First-principles data

Q: What does DFT-PBEsol give for an atomically thin sheet of diantimony trisulfide (strained +0.75% along both in-plane axes)?
A: The E$_{vac}$ − E$_{CBM}$ is 4.31 eV.